Computed values

| Crystal | Symmetry | Theory | Excess of the least direct gap over the band gap by DD-r2SCANH [eV] |
|---|---|---|---|
| Cs$_{2}$LiYF$_{6}$ | Fm-3m | DD-r2SCANH with spin-orbit coupling | 0.00 |